SnAg2Cu2Sc (Imm2), 1 + 1 superlattice; SCAN; mean density of states in a window of roughly ±0.4 eV centred on E_F: 0.521 states/eV per atom
YRh (P63/mmc); HSE06; theoretical E_g: 0.00 eV
Zn2Rb2AsP (P-6m2), 1 + 1 superlattice; rMS-RPBEl; formation energy: -0.38 eV atom⁻¹
NbZrC (P3m1), 1 + 1 superlattice; r2SCAN; mass per unit volume: 7.022 g/cc; mean nearest-neighbour distance: 2.238 Å; lattice parameter a: 3.214 Å; c-axis length: 5.185 Å; average distance from Nb to its 3 nearest neighbors: 2.203 Å; average distance from Zr to its 3 nearest neighbors: 2.309 Å
AlNiPdPt (Pmmm); HSE06; mean atomic volume: 13.7 Å³/atom
Ir5Ti (Cmmm); SevenNet-0 (machine-learned potential); polycrystalline shear modulus in the Voigt-Reuss-Hill approximation: 63.96 GPa; E_Hill: 178.6 GPa; VRH Poisson's ratio: 0.396; longitudinal wave speed c_L in a polycrystal: 4.416 km s⁻¹; isotropic aggregate V_S: 1.829 km s⁻¹; Debye temperature Θ_D from the average sound velocity: 252.1 K
MoNbC2 (P63/mmc); PBEsol+DMFT; long-time d-shell moment in the paramagnet (maximum over sites): 0.226 Bohr magnetons; maximum equal-time d-shell moment: 1.745 Bohr magnetons; quasi-particle mass in units of the bare band mass: 1.153
GaLa3Mg2 (Cmmm); PBEsol; mean density of states in a window of roughly ±0.4 eV centred on E_F: 0.930 states/eV per atom
CrNbB3 (C2/m), 2 + 2 superlattice; SevenNet-l3i5 (machine-learned potential); formation energy: -0.54 eV atom⁻¹
Ta4Al3Si3 (P2/c), 2 + 2 superlattice; PBEsol; formation energy: -0.32 eV atom⁻¹
BSe (boron monoselenide), 2D sheet, two layers, parallel, Se over B; HSE06+D3; valence band maximum below the vacuum level: 6.03 eV
TiMg2GeO6 (Amm2), 2 + 2 superlattice; SevenNet-0 (machine-learned potential); formation energy: -2.46 eV atom⁻¹